Simulation summary

intermetallic Sc6Cu5Zn (space group Cmmm), (010) surface, thickness t = 13.7 Å / r²SCAN / surface formation energy 1.39 J m⁻²
zirconium tantalum telluride Zr2TaTe6 (space group C2/m) / MS1 / average DOS within approximately ±0.2 eV of the Fermi level 0.446 states/eV per atom
intermetallic Ag14GaSn (space group Amm2), neutral missing silver atom (site 6 of 7), 32-atom supercell / PBEsol / average DOS within approximately ±0.4 eV of the Fermi level 0.286 states/eV per atom
S4Se4VW3 (space group Cm), neutral missing tungsten atom (site 1 of 3), 24-atom supercell, referenced to the pure elements / HSE06+D3(BJ) (remark: doubtful: it includes the strain energy of another functional's geometry) / defect formation enthalpy ΔH_f 6.02 eV